Calculated properties

Formula & Symmetry & System & Theory & Remark & Result & experimental value \\
\hline
monoclinic ScRb$_{2}$SbTe$_{4}$ & P2/m, No. 10 & - & PET-OMAD-S+D3(BJ) (machine-learned potential) & - & E$_{form}$ -0.9 eV per atom & - \\
kusachiite (CuBi$_{2}$O$_{4}$) & - & Mo atom occupying a Bi lattice site, 1 in every 8 substituted & DFT (r2SCAN) & not the ground state & cell parameter a 8.415 Å; c 5.831 Å; mean distance between the dopant and its 4 nearest neighbours 1.876 Å; relative change in volume per atom -2.295 % & - \\
orthorhombic ordered W$_{0.5}$Mo$_{0.5}$C(100) surface & Imm2, No. 44 & 7.2 Å thin film & DFT (r2SCAN) & - & WF 4.5 eV & - \\
infinite-layer CuSrO$_{2}$ & P4/mmm, No. 123 & Rh atom occupying a Sr lattice site, 1 in every 8 substituted & r2SCAN+D3(BJ) & - & DOS within ~0.4 eV of E$_{F}$ 0.214 states/eV per atom & - \\
Y3Pd12In & P4/mmm & Hf substituting for Y (site 2 of 2), 1 in 6 & DFT (r2SCAN) & - & DOS within ~0.4 eV of E$_{F}$ 0.523 states/eV per atom & - \\
monoclinic Ga$_{4}$Mg$_{2}$Ca$_{3}$(110) surface & C2/m, No. 12 & 12.4 Å thin film & DFT (PBEsol) & - & DOS within ~0.2 eV of E$_{F}$ 0.685 states/eV per atom & - \\
Ni2As & Fm-3m & (111) surface, 12.5 Å film & SOGGA & - & theoretical electronic band gap 0.0 eV & - \\
Mo5Pt4 & I4/mmm & (110) surface, 17.7 Å film & HISS & - & WF 4.5 eV & - \\
tetragonal AuNiPdTi(100) surface & I$\bar{4}$m2, No. 119 & 9.6 Å thin film & MS-B86bl & doubtful: it includes the strain energy of another functional's geometry & surface formation energy 2.1 J/m2 & - \\
cubic GaCo$_{2}$Ir(110) surface & F$\bar{4}$3m, No. 216 & 4.1 Å thin film & DFT (PBEsol) & - & net spin moment 1.0 Bohr magnetons per atom & - \\
cubic Zn$_{2}$Mo$_{3}$N & P4$_{1}$32, No. 213 & P atom occupying a N lattice site, 1 in every 4 substituted & GAM & - & energy of substitution -0.1 eV & - \\
Sn2Pt2S7Te & Cm & neutral S vacancy (site 3 of 5), 24-atom cell, from the pure elements & DFT (PBEsol) & - & ΔE$_{f}$ 1.6 eV & - \\
cubic KCdF3 & Pm-3m & - & DFT (PBEsol) & - & one-third of the trace of the high-frequency dielectric tensor 2.344; static refractive index n(0) averaged over directions 1.531; birefringence Δn (n$_{e}$ − n$_{o}$) 0.000 & KCdF3 (Pnma): refractive index = 1.46 (at 589 nm) \\
Mg2SnSiP4 & I-4 & (100) surface, 5.8 Å film & N12-SX & - & theoretical minimum vertical band gap 1.867 eV & - \\
tetragonal OsO$_{2}$Cl$_{2}$ & I4/mmm, No. 139 & freestanding sheet, 2L & HSE06+D3(BJ) & doubtful & DOS within ~0.2 eV of E$_{F}$ 0.358 states/eV per atom; spin polarisation of the electronic states near the Fermi level -31.12 %; highest spin moment of any atom 0.470 μB & - \\
trigonal SnB$_{2}$O$_{3}$F$_{2}$ & P31m, No. 157 & Al atom occupying a Sn lattice site, 1 in every 8 substituted & DFT (PBEsol) & - & total spin moment m$_{s}$ of the cell 1 μB; highest spin moment of any atom 0.254 μB & - \\